Simulation summary

1. tetragonal CoPbRb₂O₄ (I4̄): r2SCAN+U other spins edge below the valence band top 0.05 eV, other spins edge above the conduction band bottom 0.16 eV
2. triclinic Ni₂Mn₃NbP₆O₂₄ (P1): r2SCAN+U other spins edge below the valence band top 0.35 eV, other spins edge above the conduction band bottom 0.11 eV